[r2SCAN+rVV10] clean (100) surface of germanium with p(2×2) ordering of buckled dimers, Br atom (bonded to Ge of the surface; one of 2 alike) of reacted Br2 (split into 2 × Br (on Ge)), 0.78 nm⁻² coverage (remark: other products may be lower): bond length Br-Ge (to the surface) = 2.34 Å, height above the adsorbate-free surface's top heavy atom = 1.7 Å